First-principles data

Calculations on LiGaSe₂ (lithium selenogallate) (space group #122) with r2SCAN+D3(BJ)-ATM yield a frequency of the lowest Γ-point optical mode (negative values denote imaginary frequencies) of 75.34 cm^-1, a mean clamped-ion dielectric constant of 5.353, a zero-frequency electronic refractive index (directional average) of 2.314 and a n_e − n_o of 0.081.

With GW (G0W0 from PBEsol), we obtain for AsP₃ (space group #146) a calculated smallest valence-to-conduction band gap at the same k-point of 1.857 eV.

With LDA, we obtain for BrCa₃ClS₂ (space group #8) (remark: doubtful: it includes the strain energy of another functional's geometry) a formation energy per atom of -2.4 eV per atom.

With PBEsol, we obtain for AsB₄PSb₂ (space group #25) a calculated band gap of 0.2 eV.